First-principles data

Ba₃Rh₇Si₂ (R3̄m, rhombohedral) | DFT (r2SCAN) (remark: metallic, and in good metals electrons carry most of the heat) | ratio of bulk to shear moduli (K/G) 2.48 | longitudinal sound velocity 4.15 km/s | transverse speed of sound 2.13 km/s | mean sound velocity v_m 2.38 km/s | Debye temperature θ_D 266 K | minimum lattice thermal conductivity 0.66 W m-1 K-1
Hf4Zn2Al5 (P2/m) | DFT (r2SCAN) | Re ε_r at 633 nm wavelength 1.5 | imaginary relative permittivity (2nk) at 633 nm 25
LaCuAl₃ (I4̄m2, tetragonal) | DFT (r2SCAN) | CIELAB lightness L* 80 | CIELAB a* (+ red, − green) 0.00 | colour coordinate b* -4 | C* 4
CuIrTeO₆ (C2/c, monoclinic) | r²SCAN+U | volume magnetization μ_0M 0.23 T | spin polarization at E_F -100 %
Au₆InSb (P4/mmm, tetragonal) | DFT (r2SCAN) | ρ × λ (worst axis) 16.1 ×10⁻¹⁶ Ω m²
Sr3Ge5 (Cmcm) | DFT (r2SCAN) | σ_abs/V for a small spherical nanoparticle in water at λ = 400–700 nm 12 μm²/μm³ | σ_abs/V for a small spherical nanoparticle in water at λ = 700–1350 nm 6.7 μm²/μm³
BaSr₄Ir (C2/c, monoclinic) | DFT (r2SCAN) | volume per atom 50.0 A^3/atom
Ru₂Zn₂P (P4/mbm, tetragonal) | DFT (r2SCAN) | enthalpy of formation -0.31 eV atom⁻¹